First-principles data

GGA-PBEsol gives Li3UO4 [Pmmm] a crystal density of 5.935 g/cm3 and an average nearest-neighbor distance ⟨dNN⟩ of 2.071 Å. r²SCAN+rVV10 gives monoclinic ZrNbSe4 [P2/m] a crystal density of 5.841 g/cm3, an average nearest-neighbor distance ⟨dNN⟩ of 2.627 Å, a lattice parameter a of 6.215 Å, a unit cell dimension b of 3.625 Å, a unit-cell parameter c of 6.311 Å and an angle β between the conventional lattice vectors a and c of 90.16 °. GGA-PBEsol gives L12 Ni3Ge [Pm-3m] (at a pressure of 9 GPa) a crystal density of 9.785 g/cm3, an average nearest-neighbor distance ⟨dNN⟩ of 2.462 Å and an average Ni-site bond length (first coordination sphere) of 2.516 Å. GGA-PBEsol predicts that Ca3In2O5Se [P4/mmm] has a crystal density of 4.756 g/cm3, an average nearest-neighbor distance ⟨dNN⟩ of 2.307 Å, a lattice parameter a of 4.100 Å, a unit-cell parameter c of 10.57 Å and an average Ca-site bond length (first coordination sphere) of 2.783 Å. r²SCAN predicts that GeSnC [Ima2] has a crystal density of 6.287 g/cm3, an average nearest-neighbor distance ⟨dNN⟩ of 2.028 Å, a lattice parameter a of 2.738 Å, a unit cell dimension b of 6.068 Å, a unit-cell parameter c of 12.93 Å and an average Sn-site bond length (first coordination sphere) of 2.487 Å. Experimentally, unstrained Si (cubic, Fd-3m) has a density of 2.33 g/cm³ (298 K). GGA-PBEsol predicts that cubic Si [Pm-3m] (+0.75% (001) biaxial strain) (remark: doubtful: the k-mesh, or the interpolation on it, may be too coarse) has a crystal density of 2.881 g/cm3, an average nearest-neighbor distance ⟨dNN⟩ of 2.517 Å, a min. Si–1NN distance of 2.517 Å and a strain perpendicular to the (001) plane of -0.029 %. GGA-PBEsol predicts that orthorhombic Cu2GaMnSe4 [Aem2] (remark: not the ground state) has a crystal density of 5.501 g/cm3, an average nearest-neighbor distance ⟨dNN⟩ of 2.382 Å, a lattice parameter a of 7.809 Å, a unit cell dimension b of 7.821 Å and a unit-cell parameter c of 11.22 Å. r²SCAN gives rhombohedral In5AlN4P2 [R3] a crystal density of 5.648 g/cm3, an average nearest-neighbor distance ⟨dNN⟩ of 2.152 Å, a lattice parameter a of 6.320 Å, a unit-cell parameter c of 18.34 Å and an avg. NN distance at the In site (4 neighbors) of 2.305 Å. r²SCAN+D3(BJ) predicts that C6Br6 [P21/c] has a crystal density of 3.511 g/cm3, an average nearest-neighbor distance ⟨dNN⟩ of 1.639 Å, a lattice parameter a of 6.578 Å, a unit cell dimension b of 6.223 Å, a unit-cell parameter c of 12.75 Å and an angle β between the conventional lattice vectors a and c of 91.84 °. GGA-PBEsol gives cubic CrCo2Ge [Fm-3m] (-3% (110) biaxial strain) a crystal density of 9.236 g/cm3, an average nearest-neighbor distance ⟨dNN⟩ of 2.375 Å, a min. Co–1NN distance of 2.374 Å, a d_max from Co to its first coordination shell of 2.466 Å and a strain perpendicular to the (110) plane of 2.329 %. r²SCAN predicts that Na2CeN2 [P-3m1] has a crystal density of 4.722 g/cm3, an average nearest-neighbor distance ⟨dNN⟩ of 2.431 Å, a lattice parameter a of 3.709 Å, a unit-cell parameter c of 6.319 Å and an avg. NN distance at the Na site (7 neighbors) of 2.601 Å. r²SCAN gives orthorhombic TaNb2W5 [Cmcm] a crystal density of 16.10 g/cm3, an average nearest-neighbor distance ⟨dNN⟩ of 2.774 Å, a lattice parameter a of 6.419 Å, a unit cell dimension b of 12.86 Å and a unit-cell parameter c of 6.425 Å. r²SCAN+D3(BJ) predicts that rhombohedral CSe2 [R-3c] has a crystal density of 3.195 g/cm3, an average nearest-neighbor distance ⟨dNN⟩ of 1.691 Å, a lattice parameter a of 12.43 Å, a unit-cell parameter c of 15.85 Å and an average Se-site bond length (first coordination sphere) of 1.691 Å. r²SCAN predicts that hexagonal YNi3B2 [P6/mmm] has a crystal density of 7.189 g/cm3, an average nearest-neighbor distance ⟨dNN⟩ of 2.238 Å, a lattice parameter a of 4.956 Å, a unit-cell parameter c of 3.112 Å and an avg. NN distance at the Ni site (4 neighbors) of 2.114 Å. GGA-PBEsol predicts that trigonal CrMo4Ni [P3m1] has a crystal density of 9.667 g/cm3, an average nearest-neighbor distance ⟨dNN⟩ of 2.656 Å, a lattice parameter a of 2.690 Å, a unit-cell parameter c of 13.55 Å and an avg. NN distance at the Cr site (12 neighbors) of 2.691 Å. GGA-PBEsol predicts that orthorhombic CoPdFe [Imm2] has a crystal density of 9.962 g/cm3, an average nearest-neighbor distance ⟨dNN⟩ of 2.515 Å, a lattice parameter a of 2.625 Å, a unit cell dimension b of 3.479 Å, a unit-cell parameter c of 8.073 Å and an avg. NN distance at the Fe site (12 neighbors) of 2.588 Å. r²SCAN predicts that Na2TiN2 [P-3m1] has a crystal density of 2.703 g/cm3, an average nearest-neighbor distance ⟨dNN⟩ of 2.190 Å, a lattice parameter a of 3.118 Å, a unit-cell parameter c of 8.890 Å and an avg. NN distance at the Na site (3 neighbors) of 2.334 Å. r²SCAN predicts that tetragonal Nb4Ru5Al [P4/mmm] has a crystal density of 9.796 g/cm3, an average nearest-neighbor distance ⟨dNN⟩ of 2.693 Å, a lattice parameter a of 3.079 Å, a unit-cell parameter c of 16.16 Å and an avg. NN distance at the Nb site (12 neighbors) of 2.846 Å. r²SCAN predicts that orthorhombic Ta4V2Ge5 [Ibam] has a crystal density of 11.65 g/cm3, an average nearest-neighbor distance ⟨dNN⟩ of 2.576 Å, a lattice parameter a of 7.923 Å, a unit cell dimension b of 16.85 Å, a unit-cell parameter c of 5.077 Å and an average Ta-site bond length (first coordination sphere) of 2.868 Å. r²SCAN gives tetragonal V2MoGe2 [P4/mbm] a crystal density of 7.938 g/cm3, an average nearest-neighbor distance ⟨dNN⟩ of 2.505 Å, a lattice parameter a of 6.588 Å, a unit-cell parameter c of 3.307 Å and an avg. NN distance at the V site (6 neighbors) of 2.553 Å. r²SCAN gives monoclinic InBi [C2/m] a crystal density of 8.991 g/cm3 and an average nearest-neighbor distance ⟨dNN⟩ of 3.130 Å. r²SCAN gives CdRhH6 [R-3] a crystal density of 5.422 g/cm3, an average nearest-neighbor distance ⟨dNN⟩ of 1.692 Å, a lattice parameter a of 4.794 Å, a unit-cell parameter c of 10.22 Å and an average H-site bond length (first coordination sphere) of 1.644 Å. r²SCAN gives rhombohedral Ga2Al5P4As3 [R3m] a crystal density of 3.449 g/cm3, an average nearest-neighbor distance ⟨dNN⟩ of 2.389 Å, a lattice parameter a of 3.928 Å, a unit-cell parameter c of 67.36 Å and an avg. NN distance at the Ga site (4 neighbors) of 2.411 Å. r²SCAN predicts that rhombohedral Hg6Cu [R-3m] has a crystal density of 13.13 g/cm3, a lattice parameter a of 7.903 Å, a unit-cell parameter c of 8.887 Å and an avg. NN distance at the Hg site (12 neighbors) of 3.297 Å. GGA-PBEsol gives Na2FeRuSe6 [R-3] a crystal density of 5.663 g/cm3, an average nearest-neighbor distance ⟨dNN⟩ of 2.491 Å, a lattice parameter a of 6.952 Å, a unit-cell parameter c of 14.22 Å and an avg. NN distance at the Se site (2 neighbors) of 2.448 Å. HSE gives tetragonal Cu6PNbS8 [P-4m2] a crystal density of 3.487 g/cm3, an average nearest-neighbor distance ⟨dNN⟩ of 2.239 Å, a lattice parameter a of 8.045 Å, a unit-cell parameter c of 5.604 Å and an average Cu-site bond length (first coordination sphere) of 2.497 Å. r²SCAN gives cubic Ti6IrCu [Pm-3] a crystal density of 7.247 g/cm3, an average nearest-neighbor distance ⟨dNN⟩ of 2.570 Å, a lattice parameter a of 4.992 Å and an avg. NN distance at the Cu site (12 neighbors) of 2.791 Å. r²SCAN gives hexagonal TiZnSn [P6_3/mmc] a crystal density of 7.181 g/cm3, an average nearest-neighbor distance ⟨dNN⟩ of 2.746 Å, a lattice parameter a of 4.614 Å, a unit-cell parameter c of 5.820 Å and an avg. NN distance at the Sn site (3 neighbors) of 2.664 Å. r²SCAN predicts that orthorhombic BaGa2O4 [Pnma] has a crystal density of 6.453 g/cm3, an average nearest-neighbor distance ⟨dNN⟩ of 2.063 Å, a lattice parameter a of 9.475 Å, a unit cell dimension b of 3.035 Å, a unit-cell parameter c of 12.20 Å and an avg. NN distance at the Ba site (8 neighbors) of 2.726 Å. GGA-PBEsol gives CsErO2 [R-3m] a crystal density of 7.785 g/cm3, an average nearest-neighbor distance ⟨dNN⟩ of 2.479 Å, a lattice parameter a of 3.488 Å, a unit-cell parameter c of 20.18 Å and an avg. NN distance at the Er site (6 neighbors) of 2.296 Å. r²SCAN predicts that cubic ZrRuFePb [F-43m] has a crystal density of 11.42 g/cm3, an average nearest-neighbor distance ⟨dNN⟩ of 2.780 Å, a lattice parameter a of 6.421 Å and an avg. NN distance at the Pb site (8 neighbors) of 2.780 Å. GGA-PBEsol gives tetragonal Na2SiSTe2 [I4mm] a crystal density of 3.648 g/cm3, an average nearest-neighbor distance ⟨dNN⟩ of 2.657 Å, a lattice parameter a of 3.766 Å, a unit-cell parameter c of 23.20 Å and an average Na-site bond length (first coordination sphere) of 3.050 Å.